Calculated properties

When intermetallic Sc$_4$InAl$_3$ (space group Pmma, No. 51) is calculated with r2SCAN meta-GGA, the field gradient Vzz (In) is -10.5 ×10²¹ V/m², the field gradient's asymmetry (In) is 0.50, the quadrupole coupling size (In) is 195 MHz and the highest NQR line (In) is 31.9 MHz.
We ran r2SCAN+U+rVV10 on Rb₃NaCo₂Br₈ (space group P3̄m1) and found that its electron mass (in the ab plane) is 32 m_e and its electron mass (along c) is 20 m_e.
We ran r2SCAN meta-GGA on MgGaON (space group Pca2$_1$, No. 29) and found that its electron density of states mass is 0.26 m_e, its effective density of conduction states at 300 K is 3.4e+18 per cm³, its distance to the next conduction band is 3.31 eV, its hole mass is 1.6 m_e, its hole density of states mass is 3.8 m_e and its effective density of valence states at 300 K is 1.8e+20 per cm³.
When RaTeO$_3$ (space group P2$_1$/m, No. 11) is calculated with r2SCAN+SOC, the valence spin splitting is 0.00 meV, the valence spin splitting coefficient α is 0.00 eV Å, the conduction spin splitting is 0.00 meV and the conduction spin splitting coefficient α is 0.00 eV Å.
When ZnSb$_2$O$_3$Cl$_2$ (space group Pnma, No. 62) is calculated with r2SCAN+rVV10, the field gradient Vzz (Zn) is 4.61 ×10²¹ V/m², the field gradient's asymmetry (Zn) is 0.56, the quadrupole coupling size (Zn) is 13.6 MHz and the highest NQR line (Zn) is 3.87 MHz.
We ran r2SCAN meta-GGA on Ag2AuAlF6 (space group C2/m) and found that its mean Bader charge (Ag) is 0.75 e, its mean Bader charge (Au) is 0.62 e, its mean Bader charge (Al) is 2.64 e and its mean Bader charge (F) is -0.79 e.
When yttrium silver zinc fluoride (YAgZnF$_6$) (space group P-31c, No. 163) is calculated with r2SCAN shifted to the HSE06 gap, the onset of direct absorption at 1 per μm is 5.42 eV, the calculated onset above band gap is 0.81 eV, the onset of direct absorption at 10 per μm is 7.81 eV, the direct absorption at 589 nm is 0.00 per μm and the efficiency of an ideal solar cell 0.5 μm thick by direct absorption is 0.0 %.
When MoFeGe (space group F-43m) is calculated with r2SCAN meta-GGA, the volume is 14.5 Å³/atom.
When intermetallic Li$_3$Ni$_3$Sn$_2$ (space group R3m, No. 160) is calculated with r2SCAN meta-GGA, the reflectance (450 nm) is 39 %, the reflectance (550 nm) is 46 %, the reflectance (633 nm) is 59 % and the reflectance (650 nm) is 60 %.
We ran r2SCAN meta-GGA on intermetallic BaCu$_2$GaSn (space group P4/nmm, No. 129) and found that its interband ε2 (0.5 eV) is 44, its interband ε2 (0.75 eV) is 48, its interband ε2 (1 eV) is 34, its interband ε2 (1.25 eV) is 33, its interband ε2 (1.5 eV) is 29 and its interband ε2 (2 eV) is 15.
When intermetallic CuAuZn$_6$ (space group P-1, No. 2) is calculated with r2SCAN meta-GGA, the states at the Fermi level per eV per atom of its element (Cu 3d) is 0.055, the states at the Fermi level per eV per atom of its element (Au 5d) is 0.058 and the states at the Fermi level per eV per atom of its element (Zn 3d) is 0.006.
When TeS$_2$O$_8$ (space group C2/m, No. 12) is calculated with r2SCAN+rVV10, the shear modulus is 11.0 GPa, the Young's modulus is 28.8 GPa, the Poisson ratio is 0.31, the density is 3.63 g/cm³, the hydrostatic bulk modulus is 16.6 GPa and the universal anisotropy index is 27.
When USbTe (space group P4/nmm, No. 129) is calculated with r2SCAN+rVV10, the states at the Fermi level is 0.63 per eV per atom.
When Na6IrO6(O2) (space group P-1) is calculated with r2SCAN meta-GGA, the plasma frequency is 0.34 eV, the rms Fermi velocity is 0.54 ×10⁵ m/s, the resistivity times mean free path is 264 ×10⁻¹⁶ Ω m², the lowest plasma frequency is 0.27 eV, the highest plasma frequency is 0.40 eV and the resistivity times mean free path along best axis is 209 ×10⁻¹⁶ Ω m².
When iridium palladium germanide (IrPdGe$_2$) (space group Pmn2$_1$, No. 31) is calculated with r2SCAN meta-GGA, the plasma frequency is 3.67 eV, the rms Fermi velocity is 7.33 ×10⁵ m/s, the resistivity times mean free path is 27.2 ×10⁻¹⁶ Ω m², the lowest plasma frequency is 2.45 eV, the highest plasma frequency is 5.09 eV and the resistivity times mean free path along best axis is 14.6 ×10⁻¹⁶ Ω m².
We ran r2SCAN meta-GGA on ScSi (scandium monosilicide) (space group Pnma, No. 62) and found that its wavelength (dip in reflectance) is 440 nm and its reflectance (dip in reflectance) is 42 %.